Simulation summary

| formula | space group | case | functional | remark | sole stable charge state q [e] |
|---|---|---|---|---|---|
| diamond cubic Si | Fd3̄m | complex of substitutional B and a Co interstitial | HSE06 hybrid DFT | shallow levels aren't counted | 0 |